Task: estimate the GGA-PBE result for Sc3AlGaN5 (Imm2) (+0.75% biaxial strain in the (010) plane).
Answer: d_max from Ga to its first coordination shell 2.220 Å and lattice strain perpendicular to the (010) planes -0.556 %

Q: What does GGA-PBEsol give for ordered In0.5Ga1.5O3 (Cm) (biaxial ε∥ = -0.5%, (010) plane)?
A: The d_max from Ga to its first coordination shell is 2.151 Å and the lattice strain perpendicular to the (010) planes is 0.154 %.

Task: estimate the GGA-PBEsol result for AuGa3 (Amm2).
Answer: d_max from Ga to its first coordination shell 3.060 Å

Task: estimate the GGA-PBEsol result for ordered In0.125Ga0.75Al0.125N (Cm) (+1.5% uniaxial strain parallel to [100]).
Answer: d_max from Ga to its first coordination shell 2.013 Å and mean transverse normal strain -0.338 %